Compound & Symmetry & Functional & Remark & Highest phonon wavenumber at q = 0 (without LO–TO splitting) [cm^-1] \\
\hline
ScYN$_2$ & P4/mmm & PBE & without LO-TO splitting & 514 \\
ZnHgS$_2$ & P3m1 & Stillinger-Weber (force field) & without LO-TO splitting & 449 \\
Sc2InGaO6 & P-3m1 & PBEsol & without LO-TO splitting & 655 \\
Co4HfZrSi4 & C2/m & MACE-MPA-0 (machine-learned potential) & without LO-TO splitting & 470 \\